{"compound": "KGaPH", "space_group": "P3m1", "system": "As substituting for P, 25% As", "method": "hybrid DFT (HSE06)", "lattice constant a [Å]": 3.959, "lattice constant c [Å]": 6.051, "mean distance from the doped site to its 3 nearest neighbours [Å]": 2.471, "change in volume per atom [%]": 1.707}
{"compound": "tetragonal Hf4Mn", "space_group": "I4/m", "system": "Ti(Hf) defect, 1 in 20", "method": "DFT (r2SCAN)", "lattice constant a [Å]": 7.767, "lattice constant c [Å]": 3.226, "mean distance from the doped site to its 12 nearest neighbours [Å]": 3.019, "change in volume per atom [%]": -1.190}
{"compound": "Si7C5Ge2", "space_group": "Imm2", "method": "DFT (r2SCAN)", "lattice constant a [Å]": 3.195, "lattice constant b [Å]": 23.67, "lattice constant c [Å]": 4.709}
{"compound": "cubic TbAgCu4", "space_group": "F-43m", "method": "DFT (PBEsol)", "lattice constant a [Å]": 7.025, "experiment": "a = 7.148 Å (AuBe5 type, powder, X-ray diffraction)"}
{"compound": "FePt3", "space_group": "P4/mmm", "system": "Cr substituting for Fe, 1 in 8", "method": "DFT (PBEsol)", "lattice constant a [Å]": 3.867, "lattice constant c [Å]": 3.833, "mean distance from the doped site to its 12 nearest neighbours [Å]": 2.725, "change in volume per atom [%]": 0.023}
{"compound": "tetragonal bismuth oxytelluride", "space_group": "I4/mmm", "system": "P(Te) defect, 1 in 5", "method": "DFT (r2SCAN)", "lattice constant a [Å]": 3.978, "lattice constant c [Å]": 13.06, "mean distance from the doped site to its 22 nearest neighbours [Å]": 3.746, "change in volume per atom [%]": 1.538}
{"compound": "BaIn2Ga2", "space_group": "I4/mmm", "method": "DFT (r2SCAN)", "lattice constant a [Å]": 4.785, "lattice constant c [Å]": 11.33, "density [g/cm³]": 6.481, "mean distance to the nearest neighbour [Å]": 2.887, "shortest distance between two atoms [Å]": 2.555}
{"compound": "CaTlI3", "system": "sheet", "method": "hybrid DFT (HSE06)", "lattice constant a [Å]": 4.593, "lattice constant b [Å]": 12.91, "height between the outermost atoms [Å]": 4.415}